{"formula": "KYW2O8 (potassium yttrium tungstate)", "sg": "C2/c, #15", "xc": "r²SCAN", "rms displacement along one axis at 298 K (K) [Å]": 0.122, "rms displacement along one axis at 298 K (Y) [Å]": 0.071, "rms displacement along one axis at 298 K (W) [Å]": 0.064, "rms displacement along one axis at 298 K (O) [Å]": 0.090}